Ag2TaSbO6 (space group R-3) by MACE-MPA-0 (machine-learned potential) → average volume per atom 12.5 Å³ per atom
titanium monoselenide(10-10) surface (space group P63/mmc), 5.8 Å thick film by PBEsol → vacuum work function 3.93 eV
GeO (space group P4/nmm), sheet, 1 layer by rev-vdW-DF2 → ionization potential 5.72 eV
Sr2TiRuO6 (space group P4/mmm), point defect Na_Sr, site fraction 1/8 by LDA → lattice constant a 5.464 Å, lattice constant c 3.803 Å, mean dopant–neighbour distance over the 12 closest atoms 2.743 Å, volume change per atom -0.768 %